Computed values

trigonal Al1 As1 B1 Bi1 in P3m1 / DFT-PBE / calculated band gap 0.00 eV
tetragonal Cs2 Ni1 O2 in I4/mmm, (001) plane strained biaxially by -0.8% / SevenNet-l3i5+D3(BJ) (machine-learned potential) / energy relative to the unstrained cell 0.439 meV/atom / mean in-plane stress, positive in tension -0.338 GPa
orthorhombic In1 Mn2 Pr2 in Cmce / DFT-PBE / lattice constant a 5.856 Å / lattice constant b 10.20 Å / lattice constant c 8.303 Å
monoclinic ordered W0.75Mo0.25S0.75Se1.25 in Cm, biaxially strained by +1.6% in the (100) plane, cell otherwise fixed / PBE+D3(BJ) / mean distance to the nearest neighbour 2.471 Å / shortest distance from S to its first shell of neighbours 2.418 Å / longest distance from S to its first shell of neighbours 2.430 Å